First-principles data

an As dangling bond (backed by one Al, one Ga and one In) near the interface of Al2O3 on As-terminated In0.5Ga0.5As(001) (1.1 Å into the In0.5Ga0.5As from interface 1, the upper As-terminated (001) face of In0.5Ga0.5As against Al2O3, total charge +1, reaction: As-H + H on an anion → bare As + H2) was studied in HISS + transition-state theory with a kT/h prefactor (remark: one path at one site in one model; the bonds that change differ from those named; not checked against measurements), where its log10 of the zero-point-corrected forward rate per second (at 125 °C) equals -1.3, its log10 of the zero-point-corrected forward rate per second (at 400 °C) equals 4.7, its log10 of the zero-point-corrected reverse rate per second (at 125 °C) equals 1.6 and its log10 of the zero-point-corrected reverse rate per second (at 400 °C) equals 6.5. Within ωB97X-D3(BJ), gaseous ZrCpH2 (name: (cyclopentadienyl)dihydridozirconium) is found to have a zero-point energy of 2.573 eV. Within harmonic transition-state theory on RPBE//rev-vdW-DF2, the surface reaction SiH3SiH2SiH2_ads → SiH3SiH2_ads + SiH2_ads on tetragonal WSi2(112), Si termination is found to have a log10 of the forward rate constant in s⁻¹ (200 °C) of 4.4, a log10 of the forward rate constant in s⁻¹ (300 °C) of 5.8, a log10 of the forward rate constant in s⁻¹ (400 °C) of 6.9 and a log10 of the backward rate constant in s⁻¹ (300 °C, per site at unit coverages) of 1.8. Within RPBE at r²SCAN's lattice, the hydrogen-calcium pair (H_{i}–Ca_{Al}) in corundum (Al2O3) (charge state 0, C1 symmetry) is found to have a bond length H-O (at the defect) of 0.991 Å and a distance H···O (to the nearest acceptor that the defect's H faces) of 1.799 Å. solid W(C3H6N2)(CO)5 (C3H6N2 has SMILES [C-]1=[NH+]CCN1) (molecular solid, P-1, 2 f.u. per primitive cell) was studied in r²SCAN-D4//rev-vdW-DF2 (remark: the same calculation in rev-vdW-DF2 missed its lab check on differences between like compounds), where its static sublimation energy (no vibrations) equals 119.6 kJ/mol, its sublimation enthalpy at 298 K equals 113.5 kJ/mol and its D4 dispersion part of the static sublimation energy equals 55.9 kJ/mol. Within PBEsol ΔSCF on r²SCAN geometries, the vacancy-carbon pair (V_{O}–C_{Si}) in α-quartz SiO2 in P3_221, trigonal (charge -2, atom: C with 2 O at 1.42 to 1.45 Å and 1 Si at 1.82 Å, part of the defect) (remark: such values missed their lab check) is found to have a core-level C 1s binding-energy shift (relative to C on Si's site at charge 0) of -8.44 eV. the oxidation of the Si–Si bond in the silicon cluster model SiF3-SiH3 by HO2⁻ in aqueous solution (stepwise oxidation mechanism, 3 additional explicit waters, etchant concentration 1 mol/L) was studied in ωB97M-V/SMD//B3LYP-D4 (remark: this method missed its lab check), where its gas-phase electronic part of the Gibbs energy barrier at 25 °C equals 147.4 kJ/mol, its continuum solvation part of the Gibbs energy barrier at 25 °C equals -73.8 kJ/mol, its zero-point part of the Gibbs energy barrier at 25 °C equals -14.9 kJ/mol, its thermal enthalpy part of the Gibbs energy barrier at 25 °C equals -5.2 kJ/mol and its entropic (-TΔS) part of the Gibbs energy barrier at 25 °C equals 12.6 kJ/mol. MoO2N/β-Mo2N(001) (mixed Mo/N termination) was studied in rev-vdW-DF2, where its shortest bond from adsorbate Mo to surface Mo equals 2.63 Å, its shortest bond from adsorbate N to surface Mo equals 2.09 Å, its shortest bond from adsorbate O to surface Mo equals 2.02 Å, its Mo-N bond length within the adsorbate equals 1.83 Å and its longest Mo-O bond length within the adsorbate equals 1.86 Å. Within r²SCAN ΔSCF on r²SCAN+rVV10 geometries, a surface Zn atom (bonded to 4 O; 1.2 Å below the adsorbate-free surface's top heavy atom; one of 4 alike) beside reacted SiMe3Cl (split into C3H9Si (on O) and Cl (on Zn)) on hydroxylated (0001) slab of wurtzite ZnO (bridging OH: 5.6 nm⁻²) (coverage = 0.92/nm2) (remark: its lab check passed, but had no case like this; the slab has an unscreened polarization field; other products may be lower) is found to have a final-state (screening) part of the Zn 2p3/2 shift (relative to the substrate's own line) of 0.29 eV. GaH2⁻ formation from gaseous GaH2(NH3) by electron-induced dipolar dissociation with loss of NH3⁺ was studied in PBE0-D3(BJ)//ωB97X-D3(BJ) (remark: not checked against measurements), where its thermochemical threshold energy at 0 K equals 9.61 eV. a single Pd adatom on monolayer MoS2 was studied in r²SCAN+rVV10 (remark: this method missed its lab check on barriers), where its hopping diffusion barrier in the easiest direction equals 0.421 eV. the AbA BcB CaC AbA BcB CaC AbA polytype of 7-layer WS2 (sites labeled bottom to top, uppercase for anions and lowercase for cations) was studied in rev-vdW-DF2 (remark: not checked against measurements), where its lattice constant (fixed at the lone layer's) equals 3.170 Å, its interlayer binding energy (per interface) equals 22.59 meV/Å², its electrostatic potential step (vacuum above minus below) equals -366.3 mV and its out-of-plane 2D polarization (positive upward) equals -3.243 pC/m. Within harmonic transition-state theory on rev-vdW-DF2, decomposition of surface-bound RuCl2(CO)2 to RuCl2(CO)* and CO* on Ru/Si-terminated CsCl-type RuSi (110) (remark: this method missed its lab check on barriers; further bonds break past the saddle) is found to have a log10 of the forward rate constant in s⁻¹ (200 °C) of 5.3, a log10 of the forward rate constant in s⁻¹ (300 °C) of 6.6, a log10 of the forward rate constant in s⁻¹ (400 °C) of 7.6 and a log10 of the backward rate constant in s⁻¹ (300 °C, per site at unit coverages) of 6.1. Within LAK on r²SCAN geometries, an In atom (bonded to 5 O; 3.13 Å from the defect) at interstitial H (charge -1; as H on metal; nearest metals Ga at 1.8 Å, In at 1.9 Å, Ga at 2.7 Å, Zn at 3.0 Å and In at 3.1 Å) in amorphous InGaZnO4 (remark: such values missed their lab check, which had only other elements; a learned potential made the glass; usually not the lowest form at this charge) is found to have a quadrupole coupling C_Q of ¹¹⁵In of -184 MHz. Within PBEsol, the exchange of a solute Nb atom with a neighboring Cu vacancy in Cu in Fm-3m, cubic (jump distance 2.53 Å, fractional displacement (0, 0.5, 0.5)) (remark: not checked against measurements; may depend on the cell's size) is found to have an energy barrier of 0.39 eV. Nb on Zr's site next to Si on Zr's site in monoclinic ZrO2 in P21/c (charge -1, C1 symmetry, local vibrational mode: the highest of 2, mainly a stretch of O-Si) was studied in RPBE at r²SCAN's lattice (remark: its lab check passed, but had no case like this), where its harmonic wavenumber equals 910 cm-1. the gas-phase electron-impact dissociative ionization e + CuF(OH) → Cu(OH)⁺ + F + 2e was studied in CCSD(T)//ωB97X-D3(BJ) (remark: not checked against measurements), where its thermochemical threshold energy at 0 K equals 13.19 eV. Ru_i in amorphous MgSiO3 (net charge +4, Fermi energy at midgap, cell average over ground-state sites) was studied in r²SCAN+rVV10 on r²SCAN geometries (remark: not checked against measurements; a learned potential made the glass), where its solution energy (against bulk Ru) equals 7.16 eV and its solution energy (against a free Ru atom) equals 0.49 eV. CHC adlayer on Si-terminated Mo5Si3(110) (1.01 nm² surface supercell) was studied in rev-vdW-DF2 (remark: the surface itself rearranges), where its work function (7.0 per nm²) equals 3.94 eV, its mean Bader charge per adsorbate (7.0 per nm²) equals -1.46 e, its work function (8.0 per nm²) equals 3.76 eV, its mean Bader charge per adsorbate (8.0 per nm²) equals -1.38 e, its work function (9.0 per nm²) equals 3.62 eV and its mean Bader charge per adsorbate (9.0 per nm²) equals -1.18 e. Rh lattice-matched in-plane to an Zn(0001) substrate (3-ML overlayer) was studied in r²SCAN+rVV10, where its work function equals 5.27 eV, its shortest distance from the first layer to substrate Zn equals 2.62 Å, its Bader charge per atom of the first layer equals -0.16 e, its magnitude of the top layer's Hirshfeld spin moment per atom equals 0.29 μB and its top layer's d-band centre relative to the Fermi level equals -2.08 eV. 2,2,6,6-tetramethyl-3,5-heptanedione (enol) adsorbed on clean (110) facet of W (1.48 nm² surface unit cell) was studied in r²SCAN+rVV10, where its molecular adsorption energy (negative if bound) equals -3.15 eV. Within r²SCAN+rVV10, anatase TiO2 with 1 Si for Ti in 8 formula units ((001) film at 0% biaxial strain, space group P-42m, the ideal anatase cell's axes a ≤ b) (remark: not checked against measurements) is found to have a lattice constant a of 3.731 Å, a lattice constant b of 3.731 Å, a lattice constant c of 9.452 Å and a volume per formula unit of 32.90 Å³. an interfacial Si dangling bond with two Si and one Ge neighbours at HfO2/SiO2 on Si0.5Ge0.5(001) coherently strained to Si (0.6 Å into the Si0.5Ge0.5 from interface 4, the lower (001) face of Si0.5Ge0.5 against SiO2, total charge 0, reaction: Si• + H2 → Si-H + H) was studied in r²SCAN (remark: one path at one site in one model; the released atom ends up bonded, not free; the same calculation in HSE06 missed its lab check), where its energy of the initial state relative to the neutral dangling bond alone and H2 in the gas equals 0.28 eV, its energy of the transition state relative to the neutral dangling bond alone and H2 in the gas equals 1.28 eV and its reaction energy from separated reactants to separated products equals 1.35 eV. Within r²SCAN, an In atom (bonded to 6 O; to 5 O without the defect; 3.71 Å from the defect) at an O vacancy (charge 0; the missing O was bonded to 3 In; nearest metals In at 1.7 Å, In at 1.8 Å, In at 2.8 Å, In at 3.3 Å and In at 3.7 Å) in amorphous oxide of In and Zn in the atomic ratio 2:1 (remark: such values missed their lab check, which had only other elements; a learned potential made the glass) is found to have a quadrupole coupling C_Q of ¹¹⁵In of -220 MHz and a field-gradient asymmetry η of 0.52. Within r²SCAN+rVV10, HfO2:(Gd,Nb) in the polar Pca2₁ phase, on 3.12% and 3.12% of cation sites respectively (σ = 0, one Hf30GdNbO64 SQS supercell, coherent polarization reversal with polar/spacer layer exchange) (remark: not checked against measurements) is found to have an energy of the reversed state relative to the start, with the dopants left in place of 0.5 meV per formula unit and a spontaneous polarization (half the charge switched along c) of 53.9 μC/cm². loss of one Br atom from adsorbed SiBr3 to the surface, forming SiBr2* and Br*, on Si-terminated Mo3Si(110) was studied in RPBE//rev-vdW-DF2, where its activation barrier from the adsorbed reactant equals 0.22 eV. Ti–ligand bond breaking in Ti(HN(CH3)2)(NH)* to produce Ti(NH)* + HN(CH3)2* on the N/Ti-terminated TiN(100) slab was studied in rev-vdW-DF2 (remark: this method puts whole depositions too far uphill), where its reaction energy (each species adsorbed separately) equals 0.43 eV. Within ωB97M-V//ωB97X-D3(BJ), the gas-phase insertion MoO2Cl2 + SiF2 → MoO2(SiClF2)Cl is found to have a Eckart tunneling factor at the highest transition state (100 °C) of 1, a Eckart tunneling factor at the highest transition state (200 °C) of 1, a Eckart tunneling factor at the highest transition state (300 °C) of 1 and a Eckart tunneling factor at the highest transition state (400 °C) of 1. Within r²SCAN, Ce-doped monoclinic ZrO2 (P21/c) with 6.25% of cation sites substituted (zero pressure, one Zr30Ce2O64 SQS) (remark: not checked against measurements) is found to have an energy relative to the polar Pca21 phase of -36.8 meV per formula unit. the gas-phase oxidative addition Ru(CO)4 + H2O → RuH(OH)(CO)4 was studied in transition-state theory with Eckart tunneling on PW6B95-D3(BJ)//ωB97X-D3(BJ) (remark: the same calculation in ωB97M-V missed its lab check on rates; may be far slower at low pressure), where its log10 of the rate constant in cm³ molecule⁻¹ s⁻¹ (100 °C, high-pressure limit) equals -26.2, its log10 of the rate constant in cm³ molecule⁻¹ s⁻¹ (200 °C, high-pressure limit) equals -23.5, its log10 of the rate constant in cm³ molecule⁻¹ s⁻¹ (300 °C, high-pressure limit) equals -21.7 and its log10 of the rate constant in cm³ molecule⁻¹ s⁻¹ (400 °C, high-pressure limit) equals -20.4. the gas-phase dissociative electron attachment e⁻ + HtBu-amd → tBu-amd + H⁻ (parent molecule: N,N'-di-tert-butylacetamidine) was studied in r²SCAN-D4//ωB97X-D3(BJ) (remark: not checked against measurements), where its thermochemical threshold energy at 0 K equals 3.29 eV. the gas-phase reaction Pb(OEt)2 → PbH(OEt) + MeCHO was studied in CCSD(T)//PBE0-D3(BJ) (remark: not checked against measurements; the saddle lies below the separated products), where its activation enthalpy at 298 K (one step) equals 109.8 kJ/mol.